With r²SCAN, we obtain for Sr₃Zn₉Ga₂ (Immm, no. 71) a V/N of 20.1 A^3/atom.
With r²SCAN, we obtain for Zr₃O₃N₂ (Cm, no. 8) an electron effective mass m* of 1.20 mₑ.